Simulation summary

| formula | case | functional | remark | result |
|---|---|---|---|---|
| a bilayer of HfSSe (S-Hf-Se from the bottom) on GaSe with its upper layer shifted 5/12 of the cell's long diagonal from AbbA AbC stacking | sites lettered from the bottom, anions in capitals, strained to a common lattice, AbbA BcA is at 1/3 | r2SCAN+rVV10 | not checked against measurements | energy relative to AbbA BcA stacking 9.06 meV per unit cell; interlayer spacing between the facing atomic planes 3.235 Å; electrostatic potential step (vacuum above minus below) -83.4 mV |
| parallel bilayer of CdI2-type ZnBr2 on GaSe midway between AbbA BcA and AbbA CaB stacking | stacking listed bottom to top, anions in uppercase, layers strained to a common in-plane lattice constant | HSE06-D3(BJ) on r2SCAN+rVV10 geometries | not checked against measurements; sensitive to the layer spacing, which this method didn't relax | energy relative to AbbA BcA stacking 16.17 meV per unit cell |